Computed values

a free-standing (101) film of 6 cation layers cut from tetragonal (P42/nmc) Hf0.5Zr0.5O2, indexed on a 3.6 × 3.6 × 5.2 Å cell, Hf and Zr in alternate planes, 1×2 cell, bare, doped with 2 Y for Hf and 1 O vacancy per 90 Å² cell, dopants in the outermost cation layer at the face with the lower vacuum level before doping; LDA on r²SCAN+rVV10 geometries (remark: not checked against measurements; the doped film is only metastable); dopant solution energy (bixbyite Y₂O₃ consumed, monoclinic HfO₂ formed): -0.911 eV per Y; doping-induced shift in the vacuum-level offset (high-E_vac side minus low-E_vac side, as assigned before doping): 0.37 eV
a free-standing (100) film of 6 cation layers cut from polar orthorhombic (Pca21) ZrO2, polar axis c, 1×2 cell, bare, doped with 1 Y for Zr and 1 interstitial H per 51 Å² cell, dopants in the outermost cation layer; r²SCAN on r²SCAN+rVV10 geometries (remark: not checked against measurements; the doped film is only metastable); E_sol relative to bixbyite Y₂O₃ and H₂O (taken up) and monoclinic ZrO₂ (given off): -1.235 eV per Y; dopant-induced shift in the vacuum-level step ΔE_vac (dopant side minus far side): -1.12 eV